A neutral S vacancy (3-fold site) in Bi4As2S3 [P-3m1] (36-atom cell, from the pure elements) was studied in SevenNet-l3i5+D3(BJ) (machine-learned potential), where its E_f equals 1.27 eV. The V_{Pd}^× defect (8-fold site) in Sc2ZrPd3 [P4/mmm, #123] (periodic cell with 24 atoms) was studied in r2SCAN+D3(BJ), where its electronic density of states near the Fermi level (within about 0.4 eV) equals 0.904 states/eV per atom. Within DFT-PBEsol, the (10-10) surface of FeAl6Si2 [P-62m] (5.8 Å film) is found to have a net spin moment of 0.06 μB per atom. Within DFT-PBEsol, the P_{O} defect (site 2 of 4) in ScCu4In3O8 [P2/m, #10] (1 of 16 replaced) is found to have a substitutional energy of 4.64 eV. The (100) surface of MgHg2S3 [Cmc21, #36] (12.3-Å-thick slab) was studied in DFT-r2SCAN, where its VBM depth below vacuum equals 6.21 eV. Within DFT-HSE06, the Fe_{Rh} defect in CaRh4P3 [P4/mmm, #123] (1 of 16 replaced) is found to have an electronic density of states near the Fermi level (within about 0.4 eV) of 0.235 states/eV per atom. Within DFT (LDA), a neutral N vacancy (next to 6 In) in ScInN2 [Pmmm] (24-atom cell) is found to have a theoretical max. energy gap near E_F of 0.246 eV and a theoretical ε(lowest unoccupied) − ε(highest occupied) of 0.000 eV. θ-Al2Cu [I4/mcm] was studied in HSEsol, where its electronic density of states near the Fermi level (within about 0.4 eV) equals 0.285 states/eV per atom. The (001) surface of CaIrO3 [Pnma, #62] (10.5-Å-thick slab) was studied in DFT (LDA), where its work function φ equals 4.54 eV. Within DFT (LDA), the (110) surface of La3Cu [P4/mmm, #123] (5.1-Å-thick slab) is found to have an electronic density of states near the Fermi level (within about 0.2 eV) of 1.516 states/eV per atom. Within DFT-r2SCAN, the (0001) surface of La2Pd6B [R-3m, #166] (5.1-Å-thick slab) is found to have an electronic density of states near the Fermi level (within about 0.2 eV) of 0.359 states/eV per atom. The (100) surface of Pb3SSeTe [C2/m, #12] (13.0-Å-thick slab) was studied in DFT-HSE06, where its mean distance to the closest neighbouring atom equals 2.884 angstrom, its separation of the film's two opposite outermost atomic planes equals 11.87 angstrom and its minimum interatomic distance equals 2.740 angstrom.